Simulation summary

| compound | symmetry | functional | result | measured |
|---|---|---|---|---|
| rhombohedral Al2AsSb | R3m, rhombohedral | PET-MAD-S 1.6+D3(BJ) (machine-learned potential) | shear modulus (Hill average) 32.00 GPa; Young's modulus (Hill average) 81.37 GPa; elastic constant C11 105.2 GPa; elastic constant C12 37.06 GPa; elastic constant C13 32.19 GPa; elastic constant C33 120.7 GPa | - |
| L12 Pd3Au | - | PET-OMat-S (machine-learned potential) | shear modulus (Hill average) 38.00 GPa; Young's modulus (Hill average) 105.7 GPa; energy of mixing from Pd and Au in the Fm-3m structure -65.62 meV/atom; Poisson's ratio (Hill average) 0.391; longitudinal speed of sound in a polycrystal 3.969 km/s; transverse speed of sound in a polycrystal 1.680 km/s | - |
| trigonal aluminum gallium arsenide (Al5GaAs6) | P31m, trigonal | GFN1-xTB (tight binding) | shear modulus (Hill average) 28.59 GPa; Young's modulus (Hill average) 74.86 GPa; energy of mixing from GaAs and AlAs in the P63mc structure -15.99 meV/atom | - |
| trigonal Ag-Cu-Al compound AgCuAl3 | P3m1, trigonal | MACE-MPA-0 (machine-learned potential) | shear modulus (Hill average) 23.35 GPa; Young's modulus (Hill average) 63.98 GPa; elastic constant C11 125.9 GPa; elastic constant C12 74.41 GPa; elastic constant C13 55.78 GPa; elastic constant C33 119.0 GPa | - |
| tetragonal Mg4SiGe | P4/mmm, tetragonal | GGA-PBE | shear modulus (Hill average) 44.09 GPa; Young's modulus (Hill average) 103.4 GPa; energy of mixing from Mg2Ge and Mg2Si in the Fm-3m structure 0.195 meV/atom; Poisson's ratio (Hill average) 0.172; longitudinal speed of sound in a polycrystal 6.642 km/s; transverse speed of sound in a polycrystal 4.179 km/s | - |
| monoclinic titanium hafnium niobium oxide (TiHf2NbO8) | C2/m, monoclinic | MACE-MPA-0 (machine-learned potential) | shear modulus (Hill average) 82.27 GPa; Young's modulus (Hill average) 216.4 GPa; Poisson's ratio (Hill average) 0.315 | - |
| Al3InP4 | P-43m | GGA-PBEsol | shear modulus (Hill average) 41.52 GPa; Young's modulus (Hill average) 106.5 GPa; energy of mixing from InP and AlP in the F-43m structure 8.662 meV/atom; Poisson's ratio (Hill average) 0.282; Vickers hardness (empirical estimate) 6.270 GPa; longitudinal speed of sound in a polycrystal 6.672 km/s | - |
| cubic MgZnSc4N4F4 | F-43m, cubic | GGA-PBE | shear modulus (Hill average) 41.60 GPa; Young's modulus (Hill average) 109.2 GPa; elastic constant C11 136.2 GPa; elastic constant C12 77.82 GPa; elastic constant C44 52.72 GPa; highest zone-centre vibration of the computed cell 660.9 cm⁻¹ | - |
| monoclinic tantalum niobium phosphide (TaNbP2) | Cm, monoclinic | GGA-PBEsol | shear modulus (Hill average) 117.4 GPa; Young's modulus (Hill average) 297.0 GPa; Poisson's ratio (Hill average) 0.265 | - |
| tetragonal SnPbGe2Se4 | P4/mmm, tetragonal | r²SCAN | shear modulus (Hill average) 36.53 GPa; Young's modulus (Hill average) 89.85 GPa; highest zone-centre vibration of the computed cell 135.5 cm⁻¹; Poisson's ratio (Hill average) 0.230; longitudinal speed of sound in a polycrystal 4.040 km/s; transverse speed of sound in a polycrystal 2.393 km/s | - |
| β-HgS | - | GGA-PBEsol | shear modulus (Hill average) 15.85 GPa; Young's modulus (Hill average) 43.72 GPa; elastic constant C11 71.34 GPa; elastic constant C12 54.68 GPa; elastic constant C44 24.34 GPa; Poisson's ratio (Hill average) 0.379 | C11 = 81.3 GPa (β, 300 K), C12 = 62.2 GPa (β, 300 K), C44 = 26.4 GPa (β, 300 K) |
| rhombohedral ZnGeSn2O6 | R3, rhombohedral | MACE-MPA-0 (machine-learned potential) | shear modulus (Hill average) 46.58 GPa; Young's modulus (Hill average) 125.4 GPa; elastic constant C11 210.7 GPa; elastic constant C12 136.2 GPa; elastic constant C13 87.86 GPa; elastic constant C33 189.5 GPa | - |
| orthorhombic titanium niobium silicide (TiNbSi4) | F222, orthorhombic | MACE-MPA-0 (machine-learned potential) | shear modulus (Hill average) 122.0 GPa; Young's modulus (Hill average) 299.5 GPa | - |
| trigonal Cd2SSe | P3m1, trigonal | GGA-PBE | shear modulus (Hill average) 15.81 GPa; Young's modulus (Hill average) 42.79 GPa; elastic constant C11 70.79 GPa; elastic constant C12 40.12 GPa; elastic constant C13 33.65 GPa; elastic constant C33 79.79 GPa | - |
| HfZrGe2O8 | I-4 | MACE-MPA-0+D3(BJ) (machine-learned potential) | shear modulus (Hill average) 94.47 GPa; Young's modulus (Hill average) 247.9 GPa; highest zone-centre vibration of the computed cell 743.5 cm⁻¹; energy of mixing from HfGeO4 and ZrGeO4 in the I41/a structure 0.835 meV/atom; Poisson's ratio (Hill average) 0.312; longitudinal speed of sound in a polycrystal 6.964 km/s | - |
| monoclinic Ta3Ge5Si | C2, monoclinic | PET-OMAD-S (machine-learned potential) | shear modulus (Hill average) 110.7 GPa; Young's modulus (Hill average) 270.9 GPa | - |
| rhombohedral sodium silver chloride (Na3Ag2Cl5) | R-3m, rhombohedral | PET-MAD-S 1.6 (machine-learned potential) | shear modulus (Hill average) 12.51 GPa; Young's modulus (Hill average) 33.49 GPa | - |
| orthorhombic tantalum titanium silicide (TaTi3Si4) | Pmmm, orthorhombic | PET-OMAD-S (machine-learned potential) | shear modulus (Hill average) 49.58 GPa; Young's modulus (Hill average) 133.2 GPa; Poisson's ratio (Hill average) 0.343 | - |
| orthorhombic zirconium indium nitride (ZrIn2N3) | Immm, orthorhombic | MACE-MPA-0 (machine-learned potential) | shear modulus (Hill average) 42.81 GPa; Young's modulus (Hill average) 116.5 GPa; highest zone-centre vibration of the computed cell 366.2 cm⁻¹; Poisson's ratio (Hill average) 0.361; longitudinal speed of sound in a polycrystal 5.087 km/s; transverse speed of sound in a polycrystal 2.374 km/s | - |
| rhombohedral MgZnSi2O6 | R3, rhombohedral | GGA-PBE | shear modulus (Hill average) 92.91 GPa; Young's modulus (Hill average) 237.9 GPa; elastic constant C11 408.0 GPa; elastic constant C12 141.7 GPa; elastic constant C13 68.02 GPa; elastic constant C33 294.5 GPa | - |
| BaSrTiSnO6 | Pmmm | MACE-MPA-0 (machine-learned potential) | shear modulus (Hill average) 88.21 GPa; Young's modulus (Hill average) 220.9 GPa; highest zone-centre vibration of the computed cell 705.4 cm⁻¹ | - |
| cubic zinc cadmium sulfide (Zn3CdS4) | P-43m, cubic | GGA-PBE | shear modulus (Hill average) 28.08 GPa; Young's modulus (Hill average) 73.69 GPa; energy of mixing from ZnS and CdS in the F-43m structure 15.38 meV/atom; Poisson's ratio (Hill average) 0.312; longitudinal speed of sound in a polycrystal 4.946 km/s; transverse speed of sound in a polycrystal 2.584 km/s | - |
| rhombohedral Li2CdSiGe2 | R3m, rhombohedral | PET-OMat-S (machine-learned potential) | shear modulus (Hill average) 22.75 GPa; Young's modulus (Hill average) 58.62 GPa; elastic constant C11 76.40 GPa; elastic constant C12 40.20 GPa; elastic constant C13 23.72 GPa; elastic constant C33 88.03 GPa | - |
| tetragonal MgCdGe2As4 | I-4, tetragonal | SevenNet-0+D3(BJ) (machine-learned potential) | shear modulus (Hill average) 13.25 GPa; Young's modulus (Hill average) 36.90 GPa; highest zone-centre vibration of the computed cell 275.7 cm⁻¹; energy of mixing from CdGeAs2 and MgGeAs2 in the I-42d structure -4.120 meV/atom; Poisson's ratio (Hill average) 0.392; longitudinal speed of sound in a polycrystal 3.925 km/s | - |
| monoclinic Fe-Co-Ni compound FeCo2Ni3 | C2/m, monoclinic | MEAM (force field) | shear modulus (Hill average) 89.78 GPa; Young's modulus (Hill average) 236.5 GPa; Poisson's ratio (Hill average) 0.317; longitudinal speed of sound in a polycrystal 6.223 km/s; transverse speed of sound in a polycrystal 3.219 km/s; elastic Debye temperature 479.9 K | - |
| Fe2PtNi3 | P4/mmm | MACE-MPA-0 (machine-learned potential) | shear modulus (Hill average) 78.66 GPa; Young's modulus (Hill average) 207.9 GPa; elastic constant C11 323.9 GPa; elastic constant C12 80.91 GPa; elastic constant C13 165.6 GPa; elastic constant C33 282.6 GPa | - |
| rhombohedral Al2Ga3As3Sb2 | R3m, rhombohedral | MACE-MPA-0 (machine-learned potential) | shear modulus (Hill average) 27.29 GPa; Young's modulus (Hill average) 70.45 GPa; elastic constant C11 98.20 GPa; elastic constant C12 36.34 GPa; elastic constant C13 30.83 GPa; elastic constant C33 112.8 GPa | - |
| trigonal GeSi3 | P3m1, trigonal | MACE-MPA-0 (machine-learned potential) | shear modulus (Hill average) 49.72 GPa; Young's modulus (Hill average) 123.9 GPa; elastic constant C11 149.7 GPa; elastic constant C12 55.07 GPa; elastic constant C13 33.64 GPa; elastic constant C33 189.5 GPa | - |
| monoclinic Li4Cl3Br | C2/m, monoclinic | PET-OMat-S (machine-learned potential) | shear modulus (Hill average) 18.44 GPa; Young's modulus (Hill average) 45.59 GPa; Poisson's ratio (Hill average) 0.236; longitudinal speed of sound in a polycrystal 4.652 km/s; transverse speed of sound in a polycrystal 2.734 km/s; elastic Debye temperature 344.2 K | - |
| HfTi2NiSi4 | Pm | PET-OMat-S (machine-learned potential) | shear modulus (Hill average) 47.64 GPa; Young's modulus (Hill average) 125.6 GPa; Poisson's ratio (Hill average) 0.318 | - |
| rhombohedral Si4GeSn3 | R3m, rhombohedral | MACE-MPA-0 (machine-learned potential) | shear modulus (Hill average) 27.19 GPa; Young's modulus (Hill average) 72.13 GPa; elastic constant C11 106.6 GPa; elastic constant C12 50.63 GPa; elastic constant C13 47.38 GPa; elastic constant C33 119.8 GPa | - |
| cubic In4SbAs3 | P-43m, cubic | PET-OMAD-S (machine-learned potential) | shear modulus (Hill average) 24.68 GPa; Young's modulus (Hill average) 63.86 GPa; energy of mixing from InSb and InAs in the F-43m structure 14.29 meV/atom; Poisson's ratio (Hill average) 0.294; Vickers hardness (empirical estimate) 3.727 GPa; longitudinal speed of sound in a polycrystal 3.880 km/s | - |